First-principles data

When the (110) facet of orthorhombic PbGe<sub>3</sub>O<sub>8</sub> [Cmmm] is calculated with DFT-r2SCAN, the surface energy σ is 0.94 J/m2.